Computed values

When C_O point defect close to the interface of amorphous Al<sub>2</sub>O<sub>3</sub> on amorphous InGaZn<sub>4</sub>O<sub>7</sub> (0.3 Å into the amorphous Al2O3 from interface 1) is calculated with r²SCAN (remark: one site in one model; a metastable level in HSE06; includes a wider rearrangement of the stack; the same calculation in HSE06 missed its lab check), the +4/+3 CTL referenced to the VBM of amorphous InGaZn<sub>4</sub>O<sub>7</sub> is 1.14 eV and the +3/+2 CTL referenced to the VBM of amorphous InGaZn<sub>4</sub>O<sub>7</sub> is 1.08 eV.
We ran HSE on Ge_Hf point defect close to the interface of amorphous HfO<sub>2</sub> on amorphous InGaZn<sub>4</sub>O<sub>7</sub> (1.1 Å into the amorphous HfO2 from interface 1, at a site bonded to 5 O) (remark: one site in one model; includes a wider rearrangement of the stack; involves a charge at which the stack's own anions bond to each other; this method missed its lab check) and found that its +2/0 CTL referenced to the VBM of amorphous InGaZn<sub>4</sub>O<sub>7</sub> is 1.19 eV, its (+2/0) charge transition level below the CBM of amorphous InGaZn<sub>4</sub>O<sub>7</sub> is 1.28 eV, its +2/0 CTL referenced to the VBM of amorphous HfO<sub>2</sub> is 0.93 eV and its (+2/0) charge transition level below the CBM of amorphous HfO<sub>2</sub> is 4.62 eV.